Calculated properties

Compound, Space group, Method, Remark, ΔEf [eV per atom], experimental value
Ti2MoSi6, C222, PBEsol, -, -0.65, -
Hf3MnP4, P3m1, HSE06, -, -0.97, -
VWN2, Pmm2, revTPSS, doubtful: it includes the strain energy of another functional's geometry, -0.75, -
RbLi2YCl6, R-3, HSE06, -, -2.23, -
Hf3NbCN2, I4mm, MACE-MPA-0 (machine-learned potential), -, -1.22, -
BaTiAs2O8, P-3, MACE-MPA-0+D3(BJ) (machine-learned potential), -, -2.25, -
SrN3Br, P21/m, PET-MAD-S 1.6+D3(BJ) (machine-learned potential), -, -1.03, -
LiCrSe2, R3m, PET-OMat-S (machine-learned potential), -, -0.82, -
Ga3Al4P6As, R3m, LDA, doubtful: it includes the strain energy of another functional's geometry, -0.50, -
Au5Sn, R32, PBEsol, -, -0.06, "formation enthalpy = -34.8 kJ/mol (ζ′, hcp)"
NaLaHf2O6, R3, rev-vdW-DF2, -, -3.49, -
TaPbP, P4/nmm, RPA@r2SCAN, -, 0.32, -